Simulation summary

According to r2SCAN's bands fitted to HSE06's (with spin-orbit coupling), CdGaSbTe (space group Pmn2₁, no. 31) (temperature: 300, bands: hse06, carriers: electrons, doping: 19) has a SOC-included HSE06 gap of the input bands of 0.86 eV.
At the r2SCAN's bands fitted to HSE06's (with spin-orbit coupling) level, chalcopyrite AgInS₂ (space group I-42d, no. 122) shows a SOC-included HSE06 gap of the input bands of 1.53 eV.
According to r2SCAN's bands fitted to HSE06's (with spin-orbit coupling), AgMg₂GaSe₄ (space group Pmn2₁, no. 31) (temperature: 600, bands: hse06, carriers: electrons, doping: 19) has a SOC-included HSE06 gap of the input bands of 2.48 eV.
At the r2SCAN's bands fitted to HSE06's (with spin-orbit coupling) level, Ga₂MoO₆ (space group P4₂/mnm, no. 136) shows a SOC-included HSE06 gap of the input bands of 2.10 eV.
At the r2SCAN's bands fitted to HSE06's (with spin-orbit coupling) level, Y4Ga4O11 (space group P1) shows a SOC-included HSE06 gap of the input bands of 2.80 eV.
At the r2SCAN's bands fitted to HSE06's (with spin-orbit coupling) level, Li2MgHfS4 (space group I-4m2) shows a SOC-included HSE06 gap of the input bands of 1.70 eV.
At the r2SCAN's bands fitted to HSE06's (with spin-orbit coupling) level, hexagonal YGaO₃ (space group P6₃cm, no. 185) shows a SOC-included HSE06 gap of the input bands of 4.75 eV.
According to r2SCAN's bands fitted to HSE06's (with spin-orbit coupling), Ga₂SiSe (space group I-42d, no. 122) has a SOC-included HSE06 gap of the input bands of 1.68 eV.
According to r2SCAN's bands fitted to HSE06's (with spin-orbit coupling), CuCdVO₄ (space group Cmcm, no. 63) has a SOC-included HSE06 gap of the input bands of 2.46 eV.
At the r2SCAN's bands fitted to HSE06's (with spin-orbit coupling) level, RhSbTe (space group P2₁3, no. 198) shows a SOC-included HSE06 gap of the input bands of 0.71 eV.
According to r2SCAN's bands fitted to HSE06's (with spin-orbit coupling), Sn₂Sb₂Te₅ (space group P-3m1, no. 164) has a SOC-included HSE06 gap of the input bands of 0.39 eV.
According to r2SCAN's bands fitted to HSE06's (with spin-orbit coupling), CdBeSe₂ (space group I-42d, no. 122) (temperature: 600, bands: hse06, carriers: electrons, doping: 19) has a SOC-included HSE06 gap of the input bands of 2.65 eV.
At the r2SCAN's bands fitted to HSE06's (with spin-orbit coupling) level, SiBrCl₂ (space group C2/m, no. 12) shows a SOC-included HSE06 gap of the input bands of 5.89 eV.
At the r2SCAN's bands fitted to HSE06's (with spin-orbit coupling) level, Ag₂ZnIn₂S₅ (space group Cm, no. 8) shows a SOC-included HSE06 gap of the input bands of 1.25 eV.
At the r2SCAN's bands fitted to HSE06's (with spin-orbit coupling) level, CdInSbTe (space group R3m) shows a SOC-included HSE06 gap of the input bands of 0.55 eV.
At the r2SCAN's bands fitted to HSE06's (with spin-orbit coupling) level, ordered KTe₀.₅Se₁.₅ (space group P2₁/c, no. 14) shows a SOC-included HSE06 gap of the input bands of 2.46 eV.
According to r2SCAN's bands fitted to HSE06's (with spin-orbit coupling), In₂Ga₃As₃S₃ (space group P31m, no. 157) (temperature: 900, bands: hse06, carriers: electrons, doping: 19) has a SOC-included HSE06 gap of the input bands of 1.53 eV.
At the r2SCAN's bands fitted to HSE06's (with spin-orbit coupling) level, ScInS₃ (space group Fddd, no. 70) (temperature: 600, bands: hse06, carriers: holes, doping: 19) shows a SOC-included HSE06 gap of the input bands of 2.35 eV.
According to r2SCAN's bands fitted to HSE06's (with spin-orbit coupling), Ag₂Ga₂Se₃S (space group C2, no. 5) has a SOC-included HSE06 gap of the input bands of 1.61 eV.
According to r2SCAN's bands fitted to HSE06's (with spin-orbit coupling), cubic CdS (space group F-43m, no. 216) has a SOC-included HSE06 gap of the input bands of 2.09 eV.
At the r2SCAN's bands fitted to HSE06's (with spin-orbit coupling) level, AgZnGaSe₃ (space group C222₁, no. 20) (temperature: 900, bands: hse06, carriers: electrons, doping: 19) shows a SOC-included HSE06 gap of the input bands of 1.49 eV.
According to r2SCAN's bands fitted to HSE06's (with spin-orbit coupling), Cu2MgSnTe4 (space group I-42m) has a SOC-included HSE06 gap of the input bands of 0.73 eV.
According to r2SCAN's bands fitted to HSE06's (with spin-orbit coupling), Cu2MgSiSe2S2 (space group Pmn21) (temperature: 600, bands: hse06, carriers: holes, doping: 19) has a SOC-included HSE06 gap of the input bands of 2.41 eV.
According to r2SCAN's bands fitted to HSE06's (with spin-orbit coupling), ZnBeTe2 (space group P-4m2) has a SOC-included HSE06 gap of the input bands of 2.21 eV.